First-principles data

VPd5Au2 (I4/mmm), (100) surface, 7.9 Å film
functional: HSE06 hybrid DFT
remark: doubtful: it includes the strain energy of another functional's geometry
surface energy γ: 1.07 J/m^2

Nb₂CN (P3m1, #156), W_Nb center (site 3 of 4), 25% W
functional: HSE06 hybrid DFT
N(E) within ~0.4 eV of E_F: 0.303 states/eV per atom

BaMg₂AgSi(100) surface (I4mm, #107), 4.5 Å film
functional: HSE06 hybrid DFT
remark: doubtful: it includes the strain energy of another functional's geometry
surface energy γ: 0.73 J/m^2

CsAuTe(001) surface (Pmma, #51), 21.8 Å film
functional: r2SCAN meta-GGA
EA: 2.11 eV

Ba5Bi2O2 (C2/m), (010) surface, 8.3 Å film
functional: r2SCAN+D3(BJ)-ATM
ionization potential: 2.33 eV

SrVZnF₆ (P312, #149)
functional: DFT (PBEsol)
theoretical energy band gap: 0.38 eV

AuInSn (F4̄3m, #216), Heᵢ[0] center, 24-atom cell
functional: LAK
remark: doubtful
N(E) within ~0.4 eV of E_F: 0.262 states/eV per atom

Y5Rh2Pt (Fmmm), neutral Y interstitial, 32-atom cell
functional: r2SCAN+rVV10
N(E) within ~0.4 eV of E_F: 0.751 states/eV per atom

Si3GeSn2 (P3m1), Pb substituting for Si (site 5 of 6), 1 in 18
functional: DFT-LDA
N(E) within ~0.4 eV of E_F: 0.192 states/eV per atom

chalcopyrite CdSiSb₂(110) surface, 9.0 Å film
functional: r2SCAN meta-GGA
ionization potential: 4.88 eV

La₂W₃O₁₂ (C2/c, #15), Bi_W center (4-fold site), 1 in 6
functional: r2SCAN meta-GGA
unit-cell edge length a: 7.978 Å
lattice constant b: 11.81 Å
unit cell dimension c: 11.60 Å
average nearest-neighbor distance at the 4-coordinate dopant site: 2.011 Å
atomic volume change ΔΩ/Ω_0: 0.272 %

YPtGa4 (Cmcm)
functional: r2SCAN meta-GGA
volume: 18.1 Å³ per atom

Rb₂NbCl₆(111) surface (Fm3̄m, #225), 23.0 Å film
functional: r2SCAN meta-GGA
N(E) within ~0.2 eV of E_F: 1.221 states/eV per atom

ordered Pt₃Ga₀.₅Al₀.₅ (P4/mmm, #123)
functional: r2SCAN meta-GGA
unit-cell edge length a: 3.901 Å
unit cell dimension c: 7.804 Å
density ρ: 17.72 g/cm³
mean NN distance: 2.745 Å
mean nearest-neighbour (NN) distance of gallium for a coordination number of 12: 2.771 Å

Rb₂MgSnTe₄ (I4̄2m, #121)
functional: DFT (PBEsol)
electron band mass: 0.35 m_e

CaCu3O4 (Cmmm), S substituting for O, 25% S
functional: r2SCAN+rVV10
remark: doubtful: the moment doesn't fit the electron count, so bands are partly filled on this k-mesh
net magnetic moment of the simulation cell (spin only): 0.866 Bohr magnetons
maximum local spin moment: 0.442 Bohr magnetons

TaCoSi (Pnma, #62), Co_Si[0] center, 24-atom cell
functional: DFT (PBEsol)
N(E) within ~0.4 eV of E_F: 0.606 states/eV per atom

V₂WFe₄Ga (Pmmm, #47)
functional: r2SCAN meta-GGA
remark: doubtful
N(E) within ~0.4 eV of E_F: 0.824 states/eV per atom
spin polarization around the Fermi energy: 5.66 %
G_Hill: 74.76 GPa
Hill Young's modulus E_H: 192.3 GPa
maximum local spin moment: 2.580 Bohr magnetons
Hill-averaged Poisson ratio: 0.286

TiNbV4 (F-43m), Ta substituting for Nb, 1 in 4
functional: HSE06 hybrid DFT
N(E) within ~0.4 eV of E_F: 1.339 states/eV per atom

ordered Mg₀.₆₂₅Zn₀.₃₇₅O (I4/mmm, #139), Cd_Mg center (site 2 of 2), 1 in 10
functional: PET-OMat-S (machine-learned potential)
substitution energy E_sub: 4.12 eV

Nb2GaC MAX phase (P63/mmc), Fe substituting for Ga, 12.5% Fe
functional: v2-sregTM
N(E) within ~0.4 eV of E_F: 0.407 states/eV per atom
spin polarization around the Fermi energy: -0.47 %
maximum local spin moment: 2.704 Bohr magnetons

Ga₂Al₂AsSb₃ (P4̄m2, #115), Zn_Ga center, 1 in 8
functional: DFT (PBEsol)
substitution energy E_sub: 0.47 eV

Pb6SnS7 (Immm), Cl substituting for S (site 4 of 4), 1 in 14
functional: DFT-LDA
remark: doubtful
substitution energy E_sub: -0.24 eV

Pb₄Sn₃S₇ (C2, #5)
functional: HSE06 hybrid DFT
theoretical maximum bandgap in the neighbourhood of the Fermi energy: 0.313 eV
theoretical ε(lowest unoccupied) − ε(highest occupied): 0.313 eV